Crystal & Symmetry & System & Functional & Remark & Result \\
\hline
LaZnSbO & P4/nmm & substitutional Li impurity at the Zn site ($\mathrm{Li_{Zn}}$) & r2SCAN with HSE06 band edges & Its formation energy is below zero at every Fermi level, so either the crystal takes up this defect in bulk, or a competing phase that would limit it isn't listed & transition level ε(0/1-) measured from the VBM 0.01 eV; transition level ε(0/1-) measured down from the CBM 0.57 eV \\
zircon-type ZrSiO$_{4}$ & - & substitutional Al impurity at the Zr site ($\mathrm{Al_{Zr}}$) & r2SCAN with HSE06 band edges & - & transition level ε(0/1-) measured from the VBM 1.26 eV; transition level ε(0/1-) measured down from the CBM 5.19 eV \\
SiS$_{2}$ & P2$_{1}$/c & substitutional P impurity at the Si site ($\mathrm{P_{Si}}$) & HSE06 hybrid DFT & - & transition level ε(1+/0) measured from the VBM 2.56 eV; transition level ε(1+/0) measured down from the CBM 1.52 eV; transition level ε(0/1-) measured from the VBM 2.64 eV; transition level ε(0/1-) measured down from the CBM 1.44 eV \\
alpha-Al$_{2}$O$_{3}$ & - & Al self-interstitial ($\mathrm{Al_{i}}$) & HSE06 hybrid DFT & - & transition level ε(3+/1+) measured from the VBM 6.53 eV; transition level ε(3+/1+) measured down from the CBM 1.56 eV \\
Sr$_{2}$ZnWO$_{6}$ & P2$_{1}$/c & H in an interstitial position ($\mathrm{H_{i}}$) & r2SCAN with HSE06 band edges & The perfect crystal gains by a distortion that a defect or a carrier set off in another calculation, so it is probably unstable at 0 K, and these numbers are for the undistorted form & transition level ε(1+/0) measured from the VBM 3.66 eV; transition level ε(1+/0) measured down from the CBM 0.92 eV \\
CaGeO$_{3}$ & P$\bar{1}$ & H in an interstitial position ($\mathrm{H_{i}}$) & DD-RSH-CAM & - & transition level ε(1+/1-) measured from the VBM 5.70 eV; transition level ε(1+/1-) measured down from the CBM 1.57 eV \\
As2Se3 & C2/m & O on Se's site, site 4i at 0.27 0 0.33 & r2SCAN+rVV10 with HSE06 band edges & - & transition level ε(0/2-) measured from the VBM 0.70 eV; transition level ε(0/2-) measured down from the CBM 0.36 eV \\
MgCd$_{3}$Te$_{4}$ & P$\bar{4}$3m & substitutional Co impurity at the Mg site ($\mathrm{Co_{Mg}}$) & HSE06 hybrid DFT & - & transition level ε(0/1-) measured from the VBM 1.86 eV; transition level ε(0/1-) measured down from the CBM 0.13 eV \\
fergusonite LuNbO$_{4}$ & - & substitutional Mg impurity at the Lu site ($\mathrm{Mg_{Lu}}$) & HSE06 hybrid DFT & - & transition level ε(3+/2+) measured from the VBM 0.44 eV; transition level ε(3+/2+) measured down from the CBM 4.79 eV \\
orthorhombic BaF2 & Pnma & O on F's site, site 4c at 0.36 0.25 0.43 & r2SCAN with HSE06 band edges & - & transition level ε(2+/1+) measured from the VBM 1.22 eV; transition level ε(2+/1+) measured down from the CBM 7.90 eV; transition level ε(1+/0) measured from the VBM 1.88 eV; transition level ε(1+/0) measured down from the CBM 7.24 eV; transition level ε(0/1-) measured from the VBM 4.17 eV; transition level ε(0/1-) measured down from the CBM 4.95 eV \\
K2HfH6 & P-62m & Al on Hf's site & r2SCAN with HSE06 band edges & - & transition level ε(3+/1+) measured from the VBM 0.91 eV; transition level ε(3+/1+) measured down from the CBM 3.97 eV; transition level ε(1+/1-) measured from the VBM 3.08 eV; transition level ε(1+/1-) measured down from the CBM 1.80 eV \\
hafnon (HfSiO$_{4}$) & - & Al-B pair ($\mathrm{Al_{Si}}$–$\mathrm{B_{Si}}$) & HSE06 hybrid DFT & the host may rearrange around Al_Si–B_Si(+1); Al_Si–B_Si can rearrange into a lower defect & transition level ε(1+/0) measured from the VBM 0.45 eV; transition level ε(1+/0) measured down from the CBM 6.79 eV \\